Calculated properties

CsVBr3(11-20) [P6_3/mmc], 14.9 Å film by DFT-HSE06 (remark: not the ground state) => electron affinity χ 2.2 eV
BaCd2CTe(11-20) [P3m1], 8.8 Å film by DFT-HSE06 => valence band maximum below the vacuum level 4.2 eV
SnMoSe4 [P2_1/m] by r²SCAN+rVV10 (remark: doubtful: it includes the strain energy of another functional's geometry) => heat of formation -0.4 eV per atom
Al5InGa2P2As6 [Pm] by DFT-PBEsol (remark: doubtful) => m_e* 0.34 m_0